At the r²SCAN+U level, AcCrAsO6 (space group C2) shows a ΔE_f of -2.4 eV/atom. According to r²SCAN, Ra2UO3N (space group Immm) has a nearest-neighbour bond length d(U–N) of 2.17 Å, a nearest-neighbour bond length d(U–O) of 2.19 Å and a nearest-neighbour bond length d(Ra–O) of 2.76 Å.